We ran revPBE on Al<sub>2</sub>NiRu in P4/mmm, tetragonal ([100] axis strained uniaxially by -1%) and found that its mean density of states in a window of roughly ±0.2 eV centred on E<sub>F</sub> is 0.347 states/eV per atom and its average band velocity magnitude at E<sub>F</sub> is 5.335 10⁵ m/s.